{"formula": "ordered HgS₀.₅Te₀.₅", "sg": "P3m1", "case": "+2% strain applied along the [0001] axis", "xc": "PBE0", "remark": "doubtful: the run may have ended in a false, metastable or unconverged electronic or spin state", "computed band gap [eV]": 0.50}
{"formula": "LaRu₄P₁₂", "sg": "Im3̄", "case": "-1% strain applied along the [001] axis", "xc": "DFT-r2SCAN", "computed band gap [eV]": 0.00, "expt.": "unstrained LaRu4P12 (filled skutterudite, Im-3): band gap 0 eV (a metal, no gap)"}
{"formula": "HfSnO₄", "sg": "I4₁/a", "case": "under an applied pressure of 4 GPa", "xc": "MS2", "computed band gap [eV]": 3.57}
{"formula": "HfIr₃Rh₃As₄", "sg": "Amm2", "case": "(100)-plane biaxial strain: -1%", "xc": "rev-vdW-DF2", "computed band gap [eV]": 0.00}
{"formula": "Ba₂SnTiO₆", "sg": "P4/mmm", "case": "under an applied pressure of 2 GPa", "xc": "DFT-PBEsol", "computed band gap [eV]": 1.89}
{"formula": "YLuAl₂O₆", "sg": "P3̄m1", "xc": "HSE06@PBE", "computed band gap [eV]": 5.35}
{"formula": "HfV", "sg": "P6̄m2", "xc": "DFT (LDA)", "computed band gap [eV]": 0.00}
{"formula": "Ag₄HfS₄", "sg": "I4̄2m", "xc": "DFT-r2SCAN", "computed band gap [eV]": 1.42}
{"formula": "ordered Hf₀.₇₅Zr₀.₂₅O₂", "sg": "I4̄2m", "case": "+1% strain applied along the [001] axis", "xc": "DFT-PBEsol", "computed band gap [eV]": 4.39}
{"formula": "SrCaO2", "sg": "P-6m2", "xc": "DFT-PBE", "computed band gap [eV]": 3.13}
{"formula": "ordered CdS₀.₄Se₀.₄Te₀.₂", "sg": "I4̄m2", "xc": "DFT (LDA)", "computed band gap [eV]": 0.26}
{"formula": "ordered Ga₀.₅Al₀.₅Sb", "sg": "P3m1", "xc": "HSE06@PBE", "computed band gap [eV]": 0.93}
{"formula": "Fe₂GeS₄ (iron germanium sulfide)", "sg": "Fd3̄m", "case": "(001)-plane biaxial strain: +0.8%", "xc": "DFT-PBE", "computed band gap [eV]": 0.00, "expt.": "unstrained Fe2GeS4 (Pnma): band gap 1.36 eV (direct)"}
{"formula": "Pb₂BiNbO₆", "sg": "P4/mmm", "xc": "DFT-HSE06", "computed band gap [eV]": 0.00}
{"formula": "LaLuGa₂O₆", "sg": "P4/mmm", "xc": "DFT-r2SCAN", "computed band gap [eV]": 3.62}
{"formula": "2H-copper(I) aluminate", "xc": "HSEsol", "computed band gap [eV]": 3.70}
{"formula": "CaAl₂Si₂", "sg": "P3̄m1", "case": "lattice fixed to that of SrAl₂Si₂", "xc": "DFT-PBE", "computed band gap [eV]": 0.00, "expt.": "unstrained CaAl2Si2 (CaAl2Si2 type, P-3m1): band gap 0 eV (a metal, no gap)"}
{"formula": "Ge₂Sb₂S₅", "sg": "P3̄m1", "xc": "HSEsol", "computed band gap [eV]": 0.65}
{"formula": "TiSSe", "sg": "P3̄m1", "case": "under an applied pressure of 2 GPa", "xc": "DFT-r2SCAN", "computed band gap [eV]": 0.00}
{"formula": "Zr2Nb3N5", "sg": "R-3m", "case": "at 20 GPa", "xc": "DFT (LDA)", "computed band gap [eV]": 0.00}
{"formula": "In₂GaP₃", "sg": "I4̄m2", "case": "lattice fixed to that of In₂GaAs₃", "xc": "DFT (LDA)", "computed band gap [eV]": 0.19}
{"formula": "KNa₂SbI₆", "sg": "P4/m", "xc": "HSE06@PBE", "computed band gap [eV]": 0.80}
{"formula": "B₂AlP₂Sb", "sg": "P3m1", "xc": "HSE06@PBE", "computed band gap [eV]": 1.18}
{"formula": "InNbO₂S₂", "sg": "P2₁", "case": "(001)-plane biaxial strain: -0.8%", "xc": "HSE06@PBE", "computed band gap [eV]": 2.79}